amorphous-phase Co₅₀W₅₀, liquid-quenched, initial magnetic moments all aligned by PBEsol (remark: a learned potential made the glass) -> density 15.6 g cm⁻³
Al(CH3)3 adsorbed on Al-terminated Al3Ta(110) precovered with 5.7 I per nm², 1.4 nm² cell by rev-vdW-DF2 (remark: this method missed its lab check on clean surfaces; the layer rearranges into a higher form than its reference, and a lower one may exist; it may split as it lands) -> adsorption energy, with more negative values meaning stronger binding -0.68 eV